La2GaFeO6 (space group R-3) was studied in LAK (remark: not the ground state), where its net magnetic moment μ equals 0.50 μB/atom.